First-principles data

formula, space group, theory, calculated direct–fundamental bandgap difference (optimally tuned hybrid functional) [eV]
tetragonal MgBe3Te4 (magnesium beryllium telluride), "P-4m2, no. 115", "an optimally tuned hybrid (PBE-based, with a spin-orbit correction)", 0.00
tetragonal ordered Ge0.5Si0.5S2, "I-4, no. 82", "an optimally tuned hybrid (PBE-based, with a spin-orbit correction)", 0.23
monoclinic In5RhTe3O18, "C2, no. 5", "an optimally tuned hybrid (PBE-based, with a spin-orbit correction)", 0.07
CaC2-type barium dioxide, -, "an optimally tuned hybrid (PBE-based, with a spin-orbit correction)", 0.00
CdAs2, I4122, "an optimally tuned hybrid (PBE-based, with a spin-orbit correction)", 0.56
tetragonal SrPdSnSe2S2, "P4/nbm, no. 125", "an optimally tuned hybrid (PBE-based, with a spin-orbit correction)", 0.02
Cs2Ge2Se5, P-43m, "an optimally tuned hybrid (PBE-based, with a spin-orbit correction)", 0.00
monoclinic Cs2SbOF5, "Cm, no. 8", "an optimally tuned hybrid (PBE-based, with a spin-orbit correction)", 0.00
Rb2HfO2(O2), C2/c, "an optimally tuned hybrid (PBE-based, with a spin-orbit correction)", 0.03
Cs2ZnTe2, Ibam, "an optimally tuned hybrid (PBE-based, with a spin-orbit correction)", 0.04
cubic strontium aluminum niobate, "Fm-3m, no. 225", "an optimally tuned hybrid (PBE-based, with a spin-orbit correction)", 0.00
rhombohedral zinc orthogermanate, "R-3, no. 148", "an optimally tuned hybrid (PBE-based, with a spin-orbit correction)", 0.00
orthorhombic Ag2HgSI2, "Cmc2_1, no. 36", "an optimally tuned hybrid (PBE-based, with a spin-orbit correction)", 0.02
tetragonal BaGa2Te4 (barium gallium telluride), "I422, no. 97", "an optimally tuned hybrid (PBE-based, with a spin-orbit correction)", 0.65
tetragonal KAg2SbS4, "I-42m, no. 121", "an optimally tuned hybrid (PBE-based, with a spin-orbit correction)", 0.89
tetragonal BaPdS2 (barium palladium sulfide), "I4_1/amd, no. 141", "an optimally tuned hybrid (PBE-based, with a spin-orbit correction)", 0.21